DFT results

TiRh2Pd in #123 was studied in LAK, where its density of states within about 0.2 eV of the Fermi level equals 0.864 states/eV per atom and its mean Fermi velocity equals 3.821 10⁵ m/s.
Within PBEsol, Au2GeTe3 in #44 is found to have a density of states within about 0.2 eV of the Fermi level of 0.265 states/eV per atom, a shear modulus (Hill average) of 16.06 GPa, a Young's modulus (Hill average) of 44.04 GPa, a Poisson's ratio (Hill average) of 0.371, a longitudinal speed of sound in a polycrystal of 3.151 km/s and a transverse speed of sound in a polycrystal of 1.428 km/s.
Within PBEsol, TiCr2 in Fd-3m (+1% uniaxial strain along [111]) is found to have a density of states within about 0.2 eV of the Fermi level of 0.541 states/eV per atom, an energy relative to the unstrained cell of 0.865 meV/atom and a uniaxial stress, positive in tension of 2.189 GPa.
Within mBEEF, antiperovskite La3InO in #221 is found to have a density of states within about 0.2 eV of the Fermi level of 0.651 states/eV per atom.
Within PBEsol, Nb2PtSi2 in #71 (lattice parameters set to Nb2NiSi2 values) is found to have a density of states within about 0.2 eV of the Fermi level of 0.320 states/eV per atom, a Drude plasma energy (mean over directions) of 3.839 eV and a resistivity times mean free path, ρλ (mean over directions) of 17.78 10⁻¹⁶ Ω m².
Within HSE06, Hf2NbGa in #123 is found to have a density of states within about 0.2 eV of the Fermi level of 0.772 states/eV per atom and a mean Fermi velocity of 4.373 10⁵ m/s.
Within LDA, ordered InP0.75As0.25 in #166 is found to have a density of states within about 0.2 eV of the Fermi level of 0.491 states/eV per atom.
Co2RhAl3 in #65 (lattice parameters set to Ru2RhAl3 values) was studied in HSE06, where its density of states within about 0.2 eV of the Fermi level equals 0.229 states/eV per atom.
Zn3Si in #47 was studied in r²SCAN, where its density of states within about 0.2 eV of the Fermi level equals 0.281 states/eV per atom, its mean Fermi velocity equals 13.46 10⁵ m/s, its Drude plasma energy (mean over directions) equals 11.29 eV and its resistivity times mean free path, ρλ (mean over directions) equals 6.167 10⁻¹⁶ Ω m².
TaWN2 in Cmc21 was studied in HSE06, where its density of states within about 0.2 eV of the Fermi level equals 0.370 states/eV per atom.
Ti4AuC2S in #187 (lattice parameters set to V4AuC2S values) was studied in LDA, where its density of states within about 0.2 eV of the Fermi level equals 0.561 states/eV per atom.
Within optB86b-vdW, La2TaNb3Ir4 in C222 is found to have a density of states within about 0.2 eV of the Fermi level of 0.652 states/eV per atom.
Within r²SCAN, Ti3Mo3Au2 in #155 is found to have a density of states within about 0.2 eV of the Fermi level of 0.958 states/eV per atom.
Within rVV10, HfZrPtSe6 in #156 (biaxially strained by -1% in the (0001) plane) is found to have a density of states within about 0.2 eV of the Fermi level of 0.095 states/eV per atom, an energy relative to the unstrained cell of 2.146 meV/atom and a mean in-plane stress, positive in tension of -1.415 GPa.
Within HSE06, Hf2Mo in I4/mmm is found to have a density of states within about 0.2 eV of the Fermi level of 0.905 states/eV per atom and a mean Fermi velocity of 3.906 10⁵ m/s.
C3Si5 in #160 was studied in MS-PBEl, where its density of states within about 0.2 eV of the Fermi level equals 0.146 states/eV per atom.
Within HSE06, Hf2AlC in #160 (lattice parameters set to Hf2GaC values) is found to have a density of states within about 0.2 eV of the Fermi level of 0.194 states/eV per atom and a mean Fermi velocity of 7.303 10⁵ m/s.
Within HSE06, TiNbPt6 in #123 is found to have a density of states within about 0.2 eV of the Fermi level of 0.668 states/eV per atom.
quaternary Heusler MnCoNiSn in F-43m (-1% biaxial strain in the (001) plane) was studied in r²SCAN, where its density of states within about 0.2 eV of the Fermi level equals 0.254 states/eV per atom, its mean Fermi velocity equals 7.042 10⁵ m/s, its spin polarisation near the Fermi level equals 21.25 %, its largest spin moment on one atom equals 3.863 μB, its energy relative to the unstrained cell equals 1.658 meV/atom and its mean in-plane stress, positive in tension equals -1.946 GPa.
Within LDA, HfZrSnN in #187 is found to have a density of states within about 0.2 eV of the Fermi level of 0.413 states/eV per atom.
Within HSE06, Ba2TaSnO6 in #123 (uniaxial [110] strain of -0.75%) is found to have a density of states within about 0.2 eV of the Fermi level of 0.076 states/eV per atom, an energy relative to the unstrained cell of 0.565 meV/atom and a uniaxial stress, positive in tension of -1.669 GPa.
Within optB88-vdW, fluorite-type PtSn2 (biaxially strained by +1% in the (111) plane) is found to have a density of states within about 0.2 eV of the Fermi level of 0.401 states/eV per atom, a mean Fermi velocity of 8.539 10⁵ m/s, an energy relative to the unstrained cell of 1.449 meV/atom and a mean in-plane stress, positive in tension of 0.871 GPa.
Within HSE06, ZrPtGeSi in #31 is found to have a density of states within about 0.2 eV of the Fermi level of 0.220 states/eV per atom.
Within PBEsol, Al5N4As in #44 is found to have a density of states within about 0.2 eV of the Fermi level of 0.094 states/eV per atom.